Calculated properties

When CsLaP$_2$O$_7$ (P4/mmm) is calculated with r2SCAN meta-GGA, the formation energy per atom is -2.30 eV atom⁻¹.

We ran DFT (PBE) on Eu4HgSnS6 (P-3m1) and found that its net spin moment is 2.33 μB per atom.

When Eu$_2$Os$_2$RuGa$_{10}$ intermetallic (P4/mbm) is calculated with PBE+U, the net spin moment is 0.94 μB per atom.

We ran DFT (PBEsol) on CuAu-ordered GaP$_{0.5}$As$_{0.5}$ and found that its length of lattice vector a is 3.921 Å, its unit cell dimension c is 5.550 Å, its crystal density is 4.774 g/cc and its nearest-neighbor distance averaged over all atoms is 2.388 Å.

We ran DFT (PBEsol) on MoTeSe (R3m) (+1% biaxial strain in the (0001) plane) and found that its calculated lowest direct band-gap energy E$_{dir}$ is 1.295 eV.

When TaVO5 (P21/m) (at 10 GPa) is calculated with DFT (PBEsol), the calculated lowest direct band-gap energy E$_{dir}$ is 1.809 eV.

We ran PET-OMat-S (machine-learned potential) on LaZrTaO6 (P312) and found that its cell volume per atom is 14.7 A^3/atom.

We ran DFT-LDA on gallium aluminum antimonide (GaAl$_2$Sb$_3$) (P3m1) and found that its G$_{Hill}$ is 33.00 GPa, its Hill-averaged Young's modulus is 82.86 GPa, its C$_{11}$ is 106.0 GPa, its C$_{12}$ is 34.75 GPa and its C$_{13}$ is 28.60 GPa.